DFT results

DFT (r2SCAN) predicts that tetragonal Hf1 Pt2 (No. 139) has a heat of formation of -1.11 eV atom⁻¹.
DFT (PBE) gives tetragonal potassium chlorate(VII) (No. 88) (spin polarisation off) a heat of formation of -0.62 eV atom⁻¹. In experiments on KClO4 (Pnma), the formation enthalpy is -433 kJ/mol (298 K).
r2SCAN+rVV10 predicts that monoclinic Cl2 Pd3 S4 (No. 12) has a heat of formation of -0.46 eV atom⁻¹.
DFT (r2SCAN) predicts that Co2RhSn (F-43m) has a heat of formation of -0.04 eV atom⁻¹.
optB86b-vdW predicts that orthorhombic B1 F6 I1 Pb2 (No. 35) has a heat of formation of -2.36 eV atom⁻¹.
DFT (r2SCAN) predicts that tetragonal Al1 K5 O4 (No. 115) (spin polarisation off) has a heat of formation of -1.78 eV atom⁻¹.
r2SCANh gives triclinic silver dimolybdate a heat of formation of -1.57 eV atom⁻¹.
DFT (r2SCAN) predicts that cubic Bi1 C1 Sm3 (No. 221) has a heat of formation of -0.63 eV atom⁻¹.
DFT (r2SCAN) predicts that monoclinic Cr4 Cs1 Fe1 Se8 (No. 12) has a heat of formation of -0.85 eV atom⁻¹.
r2SCAN+rVV10 gives CsAgHgO2 (C2/c) (no spin) a heat of formation of -0.78 eV atom⁻¹.
DFT (r2SCAN) predicts that orthorhombic magnesium orthosilicate (No. 36) has a heat of formation of -2.87 eV atom⁻¹. Experiment gives Mg2SiO4 (olivine, Pnma) a formation enthalpy of -2170.4 kJ/mol (298.15 K).
r2SCAN+rVV10 gives trigonal manganese disulfide (No. 164) a heat of formation of -0.80 eV atom⁻¹. As measured, MnS2 (hauserite, Pa-3) has a formation enthalpy of -223.8 kJ/mol (298.15 K).